With r²SCAN+U+rVV10, we obtain for RbTl2CrBr6 [R-3] a formation energy from the elements of -1.1 eV per atom.

Calculations on FeAl [P4/mmm] with DFT (r2SCAN) yield a CIELAB lightness L* of 74, a CIE a* of -2, a yellowness (b*) of 2 and a chroma C* of 2.

With r²SCAN+U, we obtain for V4Mo2O13 [P1] a bulk modulus of 69 GPa.

Calculations on Mg4Ag2Zn [R-3m] with DFT (r2SCAN) yield an imaginary part of the dielectric constant due to interband transitions at 3 eV of 4.4 and an imaginary part of the dielectric constant due to interband transitions at 5 eV of 1.5.